DFT results

- VMnZn3N4 (P-43m, #215): r2SCAN mean atomic volume 12.7 Å^3/atom
- NiZrWN4 (Cmcm): r2SCAN mean atomic volume 12.6 Å^3/atom
- TiCoN (P4/nmm, #129): r2SCAN mean atomic volume 10.2 Å^3/atom
- NbF3 (Ibam, #72): r2SCAN mean atomic volume 17.4 Å^3/atom